At the r2SCAN+rVV10 level, Sr2Ni (space group Pnma) shows an electronic DOS at the Fermi energy of 0.60 per eV per atom.

According to r2SCAN, Al1 Ga2 (space group Cmmm) has an electronic DOS at the Fermi energy of 0.36 per eV per atom.